Crystal, System, Theory, Remark, WF of the uncoated surface [eV]
unmodified iridium (111), "ordered monolayer of the carboxylic acid C13H10O2 (R-COOH → RCOO* + ½ H2, R = biphenyl-4-yl), surface density 5.24 molecules per nm², 2 in each cell", BEEF-vdW on rev-vdW-DF2 geometries, not checked against measurements, 5.72
pristine Ta-terminated θ-TaN (0001) surface, "ordered monolayer of the amine C6H7N (R-NH2 → RNH2*, R = phenyl), surface density 3.36 molecules per nm², 1 in each cell", BEEF-vdW on rev-vdW-DF2 geometries, not checked against measurements, 5.25
pristine NiAl(110), "ordered monolayer of the sulfonic acid C12H26O3S (R-SO3H → RSO3* + ½ H2, R = dodecyl), surface density 4.33 molecules per nm², 1 in each cell", optB88-vdW on rev-vdW-DF2 geometries, not checked against measurements; noisy by about 0.05 eV, 4.92
unmodified copper (110), "ordered monolayer of the phosphonic acid C6H7O3P (R-PO(OH)2 → RPO3H* + ½ H2, R = phenyl), surface density 3.72 molecules per nm², 1 in each cell", optB88-vdW on rev-vdW-DF2 geometries, not checked against measurements; noisy by about 0.05 eV, 4.75
unmodified tantalum (110), "ordered monolayer of the alcohol C12H26O (R-OH → RO* + ½ H2, R = dodecyl), surface density 5.21 molecules per nm², 2 in each cell", optB88-vdW on rev-vdW-DF2 geometries, not checked against measurements; noisy by about 0.05 eV, 4.99
unmodified ruthenium (0001), "ordered monolayer of the phosphonic acid C18H39O3P (R-PO(OH)2 → RPO3H* + ½ H2, R = octadecyl), surface density 3.97 molecules per nm², 1 in each cell", optB88-vdW on rev-vdW-DF2 geometries, not checked against measurements; noisy by about 0.05 eV, 5.32
pristine RuO2(110), "ordered monolayer of the carboxylic acid C19H38O2 (R-COOH → RCOO* + H*, R = octadecyl, H* on a surface anion), surface density 2.55 molecules per nm², 1 in each cell", BEEF-vdW on rev-vdW-DF2 geometries, not checked against measurements; r2SCAN+rVV10's magnetism here may be an artefact, 5.78
bare β-Mo2N(001), "ordered monolayer of the amine C18H39N (R-NH2 → RNH2*, R = octadecyl), surface density 5.54 molecules per nm², 1 in each cell", rev-vdW-DF2, not checked against measurements; r2SCAN+rVV10's magnetism here may be an artefact, 4.14